Calculations on V<sub>As</sub>[0] (next to 1 Al and 3 In) in In<sub>3</sub>GaAlAs<sub>5</sub> in Cm, No. 8 (calculated in a cell of 30 atoms) with DFT-r2SCAN (remark: doubtful) yield a net magnetic moment of the simulation cell (spin only) of 0.111 μB and a largest local spin magnetic moment μ<sub>spin</sub> of 0.017 μB.
Calculations on cubic InAs in F-43m, No. 216 with DFT-HSE06 yield a calculated bandgap of 0.2 eV. In experiments on InAs (F-43m), the band gap is 0.35 eV (zincblende, 300 K).
With vdW-DF2, we obtain for RuCo<sub>3</sub>Ni<sub>2</sub> in P3m1, No. 156 a magnetization M of 0.9 μ_B/atom.
With MACE-MPA-0 (machine-learned potential), we obtain for Sn<sub>Ni</sub> in vaesite (NiS<sub>2</sub>) (1 in every 8 substituted) an energy of substitution of 1.3 eV.
With SevenNet-l3i5 (machine-learned potential), we obtain for Hf<sub>2</sub>ZrSnO<sub>8</sub> in Cm, No. 8 an average volume per atom of 14 Å³ per atom.
Calculations on Ga substituting for Co (site 4 of 4) in FeCo4Ni in P3m1 (under +1% of biaxial strain in the (0001) plane, 25% Ga) with DFT-PBEsol yield a unit-cell parameter a of 2.490 Å, a c-axis length of 12.01 Å, a mean dopant–neighbour distance over the 12 closest atoms of 2.495 Å and a change in cell volume per atom of 0.753 %.
With PBE+D3(BJ), we obtain for Sb<sub>Se</sub> (site 1 of 3) in SnPtSSe<sub>3</sub> in P3m1, No. 156 (1 in every 12 substituted) a density of states N(E) averaged over approximately E<sub>F</sub> ± 0.4 eV of 0.290 states/eV per atom.
Calculations on Zr3Ta2C5 in R-3m with DFT-PBE yield a lowest optical phonon frequency at Γ (imaginary shown as negative) of 81.53 1/cm.